Compound  Space group  Case  Theory  N↑ − N↓ in the atom's Voronoi cell [electrons]
diamond cubic silicon  Fd-3m, No. 227  C(Si)–Co(i) center, charge 0, spin 1/2, about C2v symmetry, nucleus: Si with 1 C at 1.99 Å, 1 Co at 2.37 Å and 3 Si at 2.44 to 2.46 Å, 2.37 Å from the atom with the most spin, mean of 2 alike  PBEsol on HSE06 geometries  0.027